Calculated properties

Formula & Symmetry & System & Functional & Bulk modulus [GPa] \\
\hline
LuMoCS & P6_3mc, no. 186 & - & DFT (PBE) & 161 \\
pyrite-type NiSe2 & Pa-3 & - & r2SCAN meta-GGA & 73 \\
sodium nickel oxide (Na2NiO2) & Cmc2_1, no. 36 & spin-restricted & r2SCAN+rVV10 & 85 \\
francium copper neptunium telluride (FrCuNpTe3) & Cmmm, no. 65 & - & r2SCAN+rVV10 & 26 \\
MgIn & P4/mmm & - & DFT (PBE) & 39 \\
VBeGe & P63/mmc & - & r2SCAN meta-GGA & 131 \\
CoSiP & Pmn2_1, no. 31 & spin-restricted & r2SCAN meta-GGA & 171 \\
Sr3Sc2O5I2 & I4/mmm, no. 139 & - & r2SCAN+rVV10 & 47 \\